Computed values

[r²SCAN] ThCr2Si2-type BaRu2As2 (I4/mmm, #139), (101) surface plane, 11.8 Å film: near-Fermi-level density of states (DOS, window half-width ≈ 0.2 eV) = 0.568 states/eV per atom
[GGA-PBEsol] CeOsSi3 (I4mm): near-Fermi-level density of states (DOS, window half-width ≈ 0.2 eV) = 0.888 states/eV per atom
[optB86b-vdW] RuIrO4 (I41md, #109), (110) surface plane, 6.7 Å film: near-Fermi-level density of states (DOS, window half-width ≈ 0.2 eV) = 0.804 states/eV per atom
[r²SCAN] Au2Al (Fm-3m, #225), (110) surface plane, 8.5 Å film: near-Fermi-level density of states (DOS, window half-width ≈ 0.2 eV) = 0.330 states/eV per atom
[GGA-PBEsol] PuIr2Si2 (P4/nmm, #129), (100) surface plane, 6.1 Å film (remark: not the ground state): near-Fermi-level density of states (DOS, window half-width ≈ 0.2 eV) = 2.216 states/eV per atom, spin polarization around the Fermi energy = 79.17 %, largest atomic spin magnetic moment = 5.079 μB
[GGA-PBEsol] TiWNi2Si2 (P21/m, #11), (010) surface plane, 3.6 Å film: near-Fermi-level density of states (DOS, window half-width ≈ 0.2 eV) = 0.943 states/eV per atom
[r2SCAN+SOC] Au3Ag2In (P-6m2, #187): near-Fermi-level density of states (DOS, window half-width ≈ 0.2 eV) = 0.275 states/eV per atom
[r²SCAN] RuIr2Co, (100)-oriented film, about 8 Å thick ({110} on the underlying tetragonal axes): near-Fermi-level density of states (DOS, window half-width ≈ 0.2 eV) = 1.083 states/eV per atom, spin polarization around the Fermi energy = -8.06 %, largest atomic spin magnetic moment = 2.087 μB
[r2SCAN+SOC] IrSn4 (Ccce), (010) surface, 11.5 Å film: near-Fermi-level density of states (DOS, window half-width ≈ 0.2 eV) = 0.464 states/eV per atom
[AM05] Mg2GaGe (P21/m, #11), (010) surface plane, 6.0 Å film: near-Fermi-level density of states (DOS, window half-width ≈ 0.2 eV) = 0.311 states/eV per atom
[r2SCAN+SOC] TiTaWAl (P4mm, #99), (110) surface plane, 4.6 Å film: near-Fermi-level density of states (DOS, window half-width ≈ 0.2 eV) = 1.065 states/eV per atom
[GGA-PBEsol] Cs2TaF2Br4 (C2/m, #12), (110) surface plane, 18.3 Å film: near-Fermi-level density of states (DOS, window half-width ≈ 0.2 eV) = 0.508 states/eV per atom